| formula | system | method | remark | result |
|---|---|---|---|---|
| vacancy-compensated Gd-doped Pca2₁ Hf0.5Zr0.5O2, Gd on 6.25% of cation sites and vacancies on 1.56% of O sites | biaxially strained (-2%) (001) film, single Hf15Zr15Gd2O63 SQS, coherent polarization reversal, O-crossing path through Pbcm (cation planes traversed) | r2SCAN | the same calculation in r2SCAN+rVV10 missed its lab check; real films switch at far lower fields | forward intrinsic coercive field (maximum-slope estimate from the switching path) 18.5 MV/cm; ideal coercive field from the steepest point of the switching energy profile, backward 17.5 MV/cm |
| gas-phase reaction AlH2Cl → AlCl + H2 | - | CCSD(T)//PBE0-D3(BJ) | not checked against measurements | heat of reaction, ΔH, at 298 K 66.3 kJ/mol |